| Crystal | Space group | System | Theory | Result |
|---|---|---|---|---|
| PdZn2Al | F-43m, No. 216 | - | GGA-PBEsol | theoretical energy gap 0.0 eV |
| LiMnSb | P63mc | - | r2SCAN+rVV10 | largest local moment 4.18 μ_B; spontaneous magnetization 0.00 T; energy of the lowest non-ferromagnetic order relative to the ferromagnetic state -141 meV per magnetic atom |
| cubic perovskite caesium calcium fluoride | - | temperature: 300 | Boltzmann equation in r2SCAN | average lattice thermal conductivity at 300 K (r2SCAN) 2.91 W m-1 K-1 |
| Er5Sc11O24 | P-1, No. 2 | spin-unpolarized | r²SCAN | V/N 13 Å3/atom |
| RbInBr2 | P4/mmm, No. 123 | - | r2SCAN+rVV10 | mass density 4.00 g/cc; atomization energy per atom 2.93 eV per atom |
| CsZnAuCl4 | C2, No. 5 | - | the Bethe-Salpeter equation (on r2SCAN's bands) | E_b^BSE (lowest singlet exciton) 1.802 eV; energy offset ΔE of the lowest optically bright exciton from the lowest singlet state 983 meV; offset above S_1 of the lowest singlet exciton that is not optically dark 0.000 meV; first bright exciton's total oscillator strength 1.03 per nm³; first bright exciton's oscillator strength in its most strongly absorbed polarisation 3.1 per nm³; ΔE_ST 938.1 meV |
| CaGaF5 | C2/c | - | r2SCAN+rVV10 | magnetization M 0.0 μ_B/atom |
| KNi2Te2 | I4/mmm, No. 139 | - | r2SCAN, from the optical spectrum | free-carrier plasma frequency ω_p 2.59 eV |